Computed values

rVV10 predicts that CB$_{4}$Cl$_{6}$O (space group R3m) (at 1.5 GPa) has a min. optical phonon freq. at Γ (imag. as negative) of 37.18 1/cm.
MACE-MPA-0 (machine-learned potential) gives ZrRuIr$_{2}$ (space group P4/mmm) a min. optical phonon freq. at Γ (imag. as negative) of 72.58 1/cm.
GGA-PBEsol predicts that Ca$_{2}$MgCu$_{2}$ (space group Immm) has a min. optical phonon freq. at Γ (imag. as negative) of 103.3 1/cm.
HSEsol predicts that Rh$_{5}$GaP (space group P4/mmm) has a min. optical phonon freq. at Γ (imag. as negative) of 108.9 1/cm.
PET-OMat-S (machine-learned potential) gives GdCoAl$_{4}$ (space group Cmcm) a min. optical phonon freq. at Γ (imag. as negative) of 96.27 1/cm.
r2SCAN+D3(BJ) predicts that C$_{7}$H$_{13}$Cl$_{2}$N (space group P2$_{1}$2$_{1}$2$_{1}$) (at 0.5 GPa) has a min. optical phonon freq. at Γ (imag. as negative) of 31.38 1/cm.
PET-MAD-S 1.6 (machine-learned potential) predicts that Nb3SiC (space group Cmcm) has a min. optical phonon freq. at Γ (imag. as negative) of 131.1 1/cm.
GGA-PBEsol gives ordered TaW$_{0.2}$Mo$_{0.8}$ (space group P4/mmm) a min. optical phonon freq. at Γ (imag. as negative) of 44.77 1/cm.
rVV10 gives C$_{16}$H$_{8}$Br$_{2}$N$_{2}$O$_{2}$ (space group P2$_{1}$/c) a min. optical phonon freq. at Γ (imag. as negative) of 41.29 1/cm.
SevenNet-0 (machine-learned potential) predicts that PtAlNi (space group P3m1) has a min. optical phonon freq. at Γ (imag. as negative) of 35.15 1/cm.
rev-vdW-DF2 predicts that BaSn$_{5}$ (space group P6/mmm) has a min. optical phonon freq. at Γ (imag. as negative) of 30.95 1/cm.
PET-MAD-S 1.6+D3(BJ) (machine-learned potential) predicts that C4H3IN2 (space group Pnma) has a min. optical phonon freq. at Γ (imag. as negative) of 28.46 1/cm.
GGA-PBEsol gives CoWAs$_{2}$ (space group P6$_{3}$/mmc) a min. optical phonon freq. at Γ (imag. as negative) of 93.73 1/cm.
PET-OMAD-S (machine-learned potential) predicts that In4AlN3Sb2 (space group Cm) has a min. optical phonon freq. at Γ (imag. as negative) of 22.36 1/cm.
HSE predicts that V$_{3}$MoC$_{4}$ (space group P4/mmm) has a min. optical phonon freq. at Γ (imag. as negative) of 161.9 1/cm.
SevenNet-0 (machine-learned potential) gives CrCu2ZnN (space group P4/mmm) a min. optical phonon freq. at Γ (imag. as negative) of 66.14 1/cm.
PET-OMAD-S (machine-learned potential) predicts that BaCd$_{2}$P$_{2}$ (space group P$\bar{3}$m1) (+3% (11$\bar{2}$0) biaxial strain, out-of-plane dimension fixed) has a min. optical phonon freq. at Γ (imag. as negative) of 61.43 1/cm.
r²SCAN gives Ag$_{2}$PdO$_{2}$ (space group Immm) (ε$_{biax}$ = +2% in the (010) plane) a min. optical phonon freq. at Γ (imag. as negative) of 36.82 1/cm.
r²SCAN gives RuPd$_{4}$NiSi$_{3}$ (space group Amm2) a min. optical phonon freq. at Γ (imag. as negative) of 63.09 1/cm.
PET-OMat-S (machine-learned potential) predicts that Ni3CuInBi (space group P-6m2) has a min. optical phonon freq. at Γ (imag. as negative) of -44.30 1/cm.
BEEF-vdW gives UNi$_{5}$ (space group F$\bar{4}$3m) (ε$_{biax}$ = +4.5% in the (111) plane) a min. optical phonon freq. at Γ (imag. as negative) of 67.58 1/cm.
r²SCAN gives HfAu$_{2}$ (space group I4/mmm) (at 6 GPa) a min. optical phonon freq. at Γ (imag. as negative) of 104.0 1/cm.
GGA-PBEsol predicts that ZrNbC2 (space group P-3m1) has a min. optical phonon freq. at Γ (imag. as negative) of 102.3 1/cm.
PET-OMat-S+D3(BJ) (machine-learned potential) predicts that ordered AlTe$_{0.5}$Se$_{0.5}$ (space group P$\bar{6}$m2) has a min. optical phonon freq. at Γ (imag. as negative) of 20.11 1/cm.
r²SCAN gives Yb$_{2}$H$_{3}$Br (space group P$\bar{3}$m1) a min. optical phonon freq. at Γ (imag. as negative) of 80.14 1/cm.
r²SCAN gives HfZrTi$_{2}$Cr$_{2}$Ru$_{2}$ (space group P$\bar{4}$m2) (remark: doubtful) a min. optical phonon freq. at Γ (imag. as negative) of 109.1 1/cm.
PET-MAD-S 1.6+D3(BJ) (machine-learned potential) predicts that Cd$_{2}$Mg$_{4}$S$_{3}$Se$_{3}$ (space group P3m1) has a min. optical phonon freq. at Γ (imag. as negative) of 26.04 1/cm.
r²SCAN gives KScTe4 (space group P4/nbm) a min. optical phonon freq. at Γ (imag. as negative) of 56.68 1/cm.
r2SCAN+D3(BJ) predicts that C$_{2}$H$_{16}$Ga$_{9}$N (space group P2$_{1}$) has a min. optical phonon freq. at Γ (imag. as negative) of 20.84 1/cm, a direction-averaged optical dielectric constant of 4.243 and a n$_{avg}$ (long-wavelength limit, mean over directions) of 2.060.
rVV10 gives C20H18 (space group C2) (at 4.5 GPa) a min. optical phonon freq. at Γ (imag. as negative) of 67.67 1/cm.
MACE-MPA-0 (machine-learned potential) predicts that SrPtGe$_{2}$ (space group R$\bar{3}$m) has a min. optical phonon freq. at Γ (imag. as negative) of 77.18 1/cm.
BEEF-vdW predicts that AsBrSr2 (space group R-3m) has a min. optical phonon freq. at Γ (imag. as negative) of 58.94 1/cm.